{"formula": "Au4In4TeSe7", "sg": "Pm", "xc": "LAK", "remark": "doubtful: it includes the strain energy of another functional's geometry", "formation energy from the elements [eV per atom]": -0.53}
{"formula": "Mo₅Ti₃ (010)", "sg": "C2/m", "case": "4.5 Å thick film", "xc": "EAM (force field)", "specific surface energy [J m-2]": 1.85}
{"formula": "InPt₂SrSb (010)", "sg": "P2₁/m", "case": "6.8 Å thick film", "xc": "r2SCAN meta-GGA", "average nearest-neighbor distance [Å]": 2.759, "slab thickness between the outermost nuclei [Å]": 5.010, "shortest interatomic distance d_min [Å]": 2.576}
{"formula": "D03 AlCu₃", "case": "silver-for-aluminum substitution (Ag_Al), 1 in every 8 substituted", "xc": "PET-MAD-S 1.6 (machine-learned potential)", "ΔE_sub [eV]": 1.40}
{"formula": "Ni3Bi2Te2", "sg": "C2/m", "case": "(110) surface, 11.3 Å film", "xc": "HISS", "electron work function [eV]": 4.65}
{"formula": "oP10-CrB₄ (001)", "case": "7.1 Å thick film", "xc": "r2SCAN meta-GGA", "theoretical band-gap energy [eV]": 0.00}
{"formula": "Ca2HfO4", "sg": "Pbam", "case": "Zr substituting for Hf, 1 in 4", "xc": "OFR2", "remark": "doubtful: it includes the strain energy of another functional's geometry", "ΔE_sub [eV]": 0.40}
{"formula": "rhombohedral BiBaO₃", "case": "selenium-for-oxygen substitution (Se_O), 1 in every 18 substituted", "xc": "SevenNet-l3i5 (machine-learned potential)", "ΔE_sub [eV]": 2.73}
{"formula": "Bi₃Ca₄SbSe₈F₄", "sg": "I4mm", "xc": "SevenNet-l3i5+D3(BJ) (machine-learned potential)", "bulk modulus B0 [GPa]": 57}
{"formula": "ZrBaGeO₅", "sg": "C2/c", "case": "bismuth-for-germanium substitution (Bi_Ge), 1 in every 4 substituted", "xc": "HSE06 hybrid DFT", "theoretical maximum bandgap in the neighbourhood of the Fermi energy [eV]": 2.474, "theoretical energy gap between occupied and unoccupied states [eV]": 1.363, "total spin moment per cell [μB]": 1, "maximum site-projected spin moment [μB]": 0.241}
{"formula": "ZrTa2WC4", "sg": "I-4m2", "case": "neutral Zr vacancy, 32-atom cell", "xc": "r2SCAN meta-GGA", "mean radial displacement of the defect's first coordination shell (positive outward) [Å]": -0.052, "displacement d_max of the most displaced host atom [Å]": 0.221}
{"formula": "Ta2AuAl", "sg": "P4mm", "case": "(110) surface, 4.0 Å film", "xc": "r2SCAN meta-GGA", "average nearest-neighbor distance [Å]": 2.629, "slab thickness between the outermost nuclei [Å]": 2.244, "shortest interatomic distance d_min [Å]": 2.599}